DFT results

HSE06 on r²SCAN geometries (VASP) gives Te on Se's site at the I2 stacking fault on (0001) in CdSe (P63mc) (charge 0) (remark: not checked against measurements) an E_seg at the site nearest the fault plane, negative for binding of -0.011 eV.

RPBE on r²SCAN geometries gives substitutional Mn on the Zr site at the coherent (111) twin boundary with the mirror plane on the cation layer in cubic ZrN (zirconium nitride) (Fm-3m, no. 225) (remark: not checked against measurements; the reference site may not be converged) an E_seg at the site nearest the fault plane, negative for binding of 0.340 eV and a ΔE_seg (most favorable site near the fault, negative = segregation favored) of -0.008 eV.

RPBE on rescaled rev-vdW-DF2 geometries predicts that Ni-doped Mo(100) (one substitutional dopant, site 3.0 Å below the surface) (remark: the same calculation in rev-vdW-DF2 missed its lab check on pure metals; reference state: run without spin, though it may be magnetic) has a segregation energy relative to the equivalent site 4.6 Å below the surface (negative if this site is favored) of 0.00 eV.

BEEF-vdW on rescaled rev-vdW-DF2 geometries predicts that In at one outermost-plane N site of the N-terminated ε-TaN(10-11) slab (off-site relaxation of In) (remark: the same calculation in rev-vdW-DF2 missed its lab check on pure metals; metastable, as the impurity lies lower away from the site; reference state: metastable, as a structure with a displaced host atom lies over 1 eV lower) has a segregation energy relative to the equivalent site 4.8 Å below the surface (negative if this site is favored) of -8.99 eV.

PBEsol on rescaled r²SCAN geometries (VASP) predicts that Cu_Ag at the (111) CTB in cubic Ag (silver) (Fm-3m, no. 225) (remark: not checked against measurements) has an E_seg at the site nearest the fault plane, negative for binding of 0.004 eV.

PBEsol on r²SCAN geometries gives Mo replacing Zr at the I_2 fault, (0001) plane, in hexagonal Zr (zirconium) (P6_3/mmc, no. 194) (remark: not checked against measurements; a lower structure may be missing) an E_seg at the site nearest the fault plane, negative for binding of -0.046 eV and a ΔE_seg (most favorable site near the fault, negative = segregation favored) of -0.196 eV.

rev-vdW-DF2 gives a single Mo_Co defect in the first atomic layer of CoSi2(110) (Co/Si termination) (remark: this method missed its lab check on pure metals; reference state: metastable, as the impurity lies lower away from the site) a segregation energy relative to the equivalent site 3.8 Å below the surface (negative if this site is favored) of -0.85 eV.

rev-vdW-DF2 predicts that substitutional In on a top-layer N site of the TiN(100) surface (off-site relaxation of In) (remark: this method missed its lab check on pure metals; run without spin, though it may be magnetic; reference state: run without spin, though it may be magnetic) has a segregation energy relative to the equivalent site 4.3 Å below the surface (negative if this site is favored) of -8.19 eV.

RPBE on rescaled r²SCAN geometries (VASP) gives Y on Au's site at the coherent twin boundary on (111) in Au (Fm-3m) (remark: not checked against measurements) an E_seg at the site nearest the fault plane, negative for binding of -0.010 eV and a ΔE_seg (most favorable site near the fault, negative = segregation favored) of -0.022 eV.

r²SCAN (VASP) predicts that interstitial He at the single Shockley stacking fault (3,1) on (0001) in SiC (P63mc) (4H polytype, Zhdanov numbers counted towards the Si face, charge 0) (remark: not checked against measurements) has a fault segregation energy, minimum-energy site near the middle of the fault, negative for attraction of -0.009 eV.

rev-vdW-DF2 predicts that substitutional Ir at the Ni site 1.4 Å below the Al-terminated NiAl(100) surface (remark: this method missed its lab check on pure metals) has a segregation energy relative to the equivalent site 4.3 Å below the surface (negative if this site is favored) of -0.13 eV.

RPBE on rescaled rev-vdW-DF2 geometries predicts that Rh in place of one Co atom 0.1 Å below the Co/Si-terminated CoSi(100) surface (remark: the same calculation in rev-vdW-DF2 missed its lab check on pure metals) has a segregation energy relative to the equivalent site 4.3 Å below the surface (negative if this site is favored) of -0.71 eV.